Task: estimate the DFT-r2SCAN result for P trapped at a vacancy of Al in NbAl3 (I4/mmm) (the lowest of the inequivalent Al sites, P next to 8 Al and 4 Nb).
Answer: minimum P-Al distance 2.71 angstrom, minimum P-Nb distance 2.79 angstrom and P offset from the closest perfect-lattice Al position (a vacancy) 0.00 angstrom